HSE06 on r²SCAN geometries run on amorphous InGaZnO4, O atom (bonded to 3 In and 1 Zn; 2.54 Å from the defect) at an O vacancy holding two H (charge 0; as one H on metal and a hydroxyl; the missing O was bonded to 3 In; nearest metals In at 2.0 Å, In at 2.1 Å, In at 2.3 Å, Zn at 3.0 Å and Zn at 3.2 Å) (remark: such values missed their lab check; a learned potential made the glass; it may ionize in a larger cell; includes a lasting rearrangement of the glass) finished: quadrupole coupling C_Q of ¹⁷O = 1.93 MHz